| crystal | system | theory | remark | barrier to the wall stepping through the defect in the more favourable direction [eV] | activation energy for the domain wall to step through the defect (harder direction) [eV] | ΔE_barrier for the DW to pass the defect, overall, easier direction [eV] | largest overall uphill energy for the domain wall to get past the defect, harder of the two directions [eV] |
|---|---|---|---|---|---|---|---|
| substitutional La_Hf defect at the (010) 180° domain wall of Pca2_1 HfO2 | with the tetragonal pattern kept and the polar layers in register, at +1% biaxial strain across the polar axis, charge -1, defect at (0, 0, 0) of the non-polar parent's cell, one defect per 53 Å² of wall, wall moving with oxygen staying in its cation tetrahedron | r2SCAN on r2SCAN+rVV10 geometries | not checked against measurements; uncorrected for its images' field, which can attract the wall | 0.292 | 0.398 | 0.544 | 0.545 |
| V_O at the 180° (010) DW in polar o-phase HfO2 (Pca2_1) | with the tetragonal pattern reversed and the polar layers in register, which is locally Pbca, at -2% biaxial strain across the polar axis, charge +2, defect at (0.25, 0.75, 0.25) of the non-polar parent's cell, 3-fold O site, one defect per 52 Å² of wall, wall moving with oxygen crossing the cation plane | HSE06 on r2SCAN+rVV10 geometries | not checked against measurements; uncorrected for its images' field, which can attract the wall | 1.028 | 1.123 | 1.185 | 1.187 |
| a vacancy of O at the 180° domain wall on (110) in tetragonal PbTiO3 | with a and b clamped to SrTiO3, charge +2, defect at (0.5, 0.5, 0) of the non-polar parent's cell, one defect per 91 Å² of wall | r2SCAN on r2SCAN+rVV10 geometries | not checked against measurements; uncorrected for its images' field, which can attract the wall | 0.030 | 0.031 | 0.632 | 0.633 |
| substitutional Gd_Zr defect at the (100) 180° domain wall of Pca2_1 ZrO2 | with the tetragonal pattern kept and the polar layers in register, charge -1, defect at (0, 0, 0) of the non-polar parent's cell, one defect per 51 Å² of wall, wall moving with oxygen staying in its cation tetrahedron | LDA on r2SCAN+rVV10 geometries | not checked against measurements; the fixed cell favours places midway through a step; depends on the cell's width; uncorrected for its images' field, which can attract the wall | 0.027 | 0.030 | 0.252 | 0.257 |